InGaZnO4 with an amorphous structure, O atom (neighbours Zn at 1.90 Å (which has 3 O), Zn at 2.00 Å (4 O), In at 2.17 Å (5 O); 2.03 Å from the defect) at an O vacancy (charge +2; the missing O was bonded to 1 In and 3 Zn; nearest metals Zn at 2.2 Å, In at 2.2 Å, Zn at 2.4 Å, Zn at 2.5 Å and Zn at 3.3 Å) by LAK on r2SCAN geometries (remark: such values missed their lab check; a learned potential made the glass) => electric quadrupole coupling constant C_Q of the O-17 nucleus 2.11 MHz, asymmetry parameter of the nuclear quadrupole interaction 0.71